First-principles data

We ran PBEsol + Boltzmann transport with a constant mean free path on MgZn2-type Os<sub>2</sub>Lu (relaxed using the r2SCAN functional) (remark: the same calculation in r2SCAN missed its lab check; a component's sign depends on the scattering that is assumed; so anisotropic that a polycrystal's value can lie far from the mean) and found that its ordinary R<sub>H</sub> at 295 K (H ∥ a, low-field limit, negative if electron-like) is 1.24 ×10⁻¹⁰ m³/C, its ordinary weak-field Hall coefficient at 295 K with the field along the c axis (negative for electron-like carriers) is 1.98 ×10⁻¹⁰ m³/C and its orientation-averaged normal Hall coefficient at 295 K (low field, negative for n-type conduction) is 1.48 ×10⁻¹⁰ m³/C. We ran r2SCAN + Boltzmann transport with a constant mean free path on Heusler SnPd<sub>2</sub>Sc (Fm-3m) (relaxed using the r2SCAN functional) (remark: this method missed its lab check) and found that its low-field ordinary Hall constant at 295 K (positive if hole-like) is 3.83 ×10⁻¹⁰ m³/C. When RhLaSi (P2<sub>1</sub>3) (relaxed using the r2SCAN functional) is calculated with r2SCAN + Boltzmann transport with a constant relaxation time (remark: this method missed its lab check on Hall coefficients for a constant mean free path), the low-field ordinary Hall constant at 295 K (positive if hole-like) is 10.9 ×10⁻¹⁰ m³/C. When hexagonal Ta<sub>2</sub>N (P-31m) (relaxed using the r2SCAN functional) is calculated with HSE06 + Boltzmann transport with a constant relaxation time (remark: the same calculation in r2SCAN missed its lab check on Hall coefficients for a constant mean free path; so anisotropic that a polycrystal's value can lie far from the mean), the ordinary R<sub>H</sub> at 295 K (H ∥ a, low-field limit, negative if electron-like) is -2.03 ×10⁻¹⁰ m³/C, the ordinary weak-field Hall coefficient at 295 K with the field along the c axis (negative for electron-like carriers) is 1.11 ×10⁻¹⁰ m³/C and the orientation-averaged normal Hall coefficient at 295 K (low field, negative for n-type conduction) is -0.981 ×10⁻¹⁰ m³/C. We ran HSE06 + Boltzmann transport with a constant mean free path on PtSbS (P2<sub>1</sub>3) (relaxed using the r2SCAN functional) (remark: the same calculation in r2SCAN missed its lab check; the mean Hall coefficient's sign depends on the scattering that is assumed) and found that its low-field ordinary Hall constant at 295 K (positive if hole-like) is 6.79 ×10⁻¹⁰ m³/C. When antiperovskite InNi<sub>3</sub>N (relaxed using the r2SCAN functional) is calculated with r2SCAN + Boltzmann transport with a constant relaxation time (remark: this method missed its lab check on Hall coefficients for a constant mean free path), the low-field ordinary Hall constant at 295 K (positive if hole-like) is 7.39 ×10⁻¹⁰ m³/C. We ran r2SCAN with spin–orbit coupling + Boltzmann transport with a constant mean free path on Sn<sub>4</sub>Hf<sub>5</sub> (P6<sub>3</sub>/mcm) (relaxed using the r2SCAN functional) (remark: the same calculation in r2SCAN missed its lab check; so anisotropic that a polycrystal's value can lie far from the mean) and found that its ordinary R<sub>H</sub> at 295 K (H ∥ a, low-field limit, negative if electron-like) is 2.06 ×10⁻¹⁰ m³/C, its ordinary weak-field Hall coefficient at 295 K with the field along the c axis (negative for electron-like carriers) is 4.51 ×10⁻¹⁰ m³/C and its orientation-averaged normal Hall coefficient at 295 K (low field, negative for n-type conduction) is 2.88 ×10⁻¹⁰ m³/C. We ran r2SCAN + Boltzmann transport with a constant mean free path on Be<sub>17</sub>Ta<sub>2</sub> (R-3m) (relaxed using the r2SCAN functional) (remark: this method missed its lab check) and found that its ordinary R<sub>H</sub> at 295 K (H ∥ a, low-field limit, negative if electron-like) is 3.98 ×10⁻¹⁰ m³/C, its ordinary weak-field Hall coefficient at 295 K with the field along the c axis (negative for electron-like carriers) is 0.709 ×10⁻¹⁰ m³/C and its orientation-averaged normal Hall coefficient at 295 K (low field, negative for n-type conduction) is 2.89 ×10⁻¹⁰ m³/C. When hcp Mg (relaxed using the r2SCAN functional) is calculated with LAK + Boltzmann transport with a constant relaxation time (remark: the same calculation in r2SCAN missed its lab check on Hall coefficients for a constant mean free path; a component's sign depends on the scattering that is assumed), the ordinary R<sub>H</sub> at 295 K (H ∥ a, low-field limit, negative if electron-like) is 0.141 ×10⁻¹⁰ m³/C, the ordinary weak-field Hall coefficient at 295 K with the field along the c axis (negative for electron-like carriers) is -0.596 ×10⁻¹⁰ m³/C and the orientation-averaged normal Hall coefficient at 295 K (low field, negative for n-type conduction) is -0.104 ×10⁻¹⁰ m³/C. We ran HSE06 + Boltzmann transport with a constant mean free path on CaCu5-type Cu<sub>5</sub>Sr (relaxed using the r2SCAN functional) (remark: the same calculation in r2SCAN missed its lab check; a component's sign depends on the scattering that is assumed) and found that its ordinary R<sub>H</sub> at 295 K (H ∥ a, low-field limit, negative if electron-like) is -0.368 ×10⁻¹⁰ m³/C, its ordinary weak-field Hall coefficient at 295 K with the field along the c axis (negative for electron-like carriers) is -2.80 ×10⁻¹⁰ m³/C and its orientation-averaged normal Hall coefficient at 295 K (low field, negative for n-type conduction) is -1.18 ×10⁻¹⁰ m³/C. We ran LAK + Boltzmann transport with a constant relaxation time on LaPtGe (I41md) (r2SCAN structure) (remark: the same calculation in r2SCAN missed its lab check on Hall coefficients for a constant mean free path) and found that its ordinary R<sub>H</sub> at 295 K (H ∥ a, low-field limit, negative if electron-like) is 4.54 ×10⁻¹⁰ m³/C, its ordinary weak-field Hall coefficient at 295 K with the field along the c axis (negative for electron-like carriers) is -0.006 ×10⁻¹⁰ m³/C and its orientation-averaged normal Hall coefficient at 295 K (low field, negative for n-type conduction) is 3.02 ×10⁻¹⁰ m³/C. When AgZr<sub>5</sub>Sb<sub>3</sub> (P6<sub>3</sub>/mcm) (relaxed using the r2SCAN functional) is calculated with r2SCAN + Boltzmann transport with a constant relaxation time (remark: this method missed its lab check on Hall coefficients for a constant mean free path; so anisotropic that a polycrystal's value can lie far from the mean), the ordinary R<sub>H</sub> at 295 K (H ∥ a, low-field limit, negative if electron-like) is -2.41 ×10⁻¹⁰ m³/C, the ordinary weak-field Hall coefficient at 295 K with the field along the c axis (negative for electron-like carriers) is -26.4 ×10⁻¹⁰ m³/C and the orientation-averaged normal Hall coefficient at 295 K (low field, negative for n-type conduction) is -10.4 ×10⁻¹⁰ m³/C.